According to r²SCAN, Sc6GeAs2Te3 (C2/m) has a N(EF) of 0.40 per eV per atom. According to r²SCAN, Tm5S7 (C2/m) has a CIELAB lightness of 45, a CIELAB a* of 2, a b* (CIELAB color) of -9 and a C* (CIELAB color) of 9. At the r²SCAN level, Au2InRh (P4/mmm, #123) shows an E_f of -0.24 eV atom⁻¹. At the r2SCAN+rVV10 level, BiCa4NSe (Cmcm, #63) shows an electron effective mass of 0.38 mₑ. According to r2SCAN+U+rVV10 shifted to the HSE06 gap, Br8Sr3V (C222, #21) has a direct absorption edge (α = 1 μm⁻¹) of 5.26 eV, a calculated E_onset − Eg of 1.04 eV, a direct absorption edge (α = 10 μm⁻¹) of 6.29 eV, a direct-transition absorption coefficient α(589 nm) of 0.00 per μm and an ideal solar conversion efficiency of a 0.5 micron thick PV cell without phonon-assisted absorption of 0.0 %. According to r²SCAN, CuNi8Pt2 (C2/m, #12) has a volume per atom of 11.6 A^3/atom. According to r²SCAN, Ti3Rh4Cu (R-3m) has a Drude plasma frequency of 3.02 eV, a Fermi velocity vF (rms) of 2.73 ×10⁵ m/s, a resistivity–mean free path product (ρλ) of 17.1 ×10⁻¹⁶ Ω m², a minimum plasma frequency of 2.61 eV, a maximum plasma energy ħω_p of 3.20 eV and a resistivity scaling figure of merit ρλ for the best axis of 15.2 ×10⁻¹⁶ Ω m². At the r²SCAN level, AlCa2Ni3Si4 (P-4m2, #115) shows a N(EF) of 0.40 per eV per atom.